interface between Pt₃Mg and a-Al₂O₃ / r2SCAN (remark: a learned potential made the glass; this method failed a lab check: effective work function on HfO₂) / effective work function: 4.457 eV
Pm-3m NdB6(111) on C2/m Ni3Sn4(001) / r2SCAN+rVV10 / work of separation: 1.38 J/m² / shortest distance across: 2.05 Å / contact potential: -0.42 eV
Ir(001) on top of SrMoO₄(112) (scheelite structure) / r2SCAN+rVV10 / spacing: 1.50 Å
HfS₂(0001) [P3̄m1] grown on GdInO₃(112̄0) [P6₃cm] / r2SCAN+rVV10 / work of separation: 0.36 J/m² / shortest distance across: 2.74 Å / interface dipole: -0.39 eV
interface between crystalline W₃HfN₄ and a-HfO₂, with 4.5 O/nm² at the interface / r2SCAN (remark: a learned potential made the glass; this method failed its lab check) / effective work function: 4.498 eV
MgPdF₆(213̄2̄) [R3̄] on MgF₂(110) [P4₂/mnm] / r2SCAN+rVV10 with HSE06 band edges / valence offset (film less substrate): -0.15 eV / conduction offset (film less substrate): -5.54 eV
HfSSe on ZrS2 / r2SCAN+rVV10 with HSE06 band edges / electron barrier from the lower sheet into the upper: 0.203 eV
ZrVSi on 4H-SiC(000-1) / r2SCAN with HSE06 band edges (remark: this method failed its lab check) / electron barrier: 2.04 eV / hole barrier: 1.10 eV